hexagonal Sc6NiSe2 (scandium nickel selenide) (P-62m) was studied in r²SCAN, where its site-projected magnetic moment of Ni equals 0.09 μB.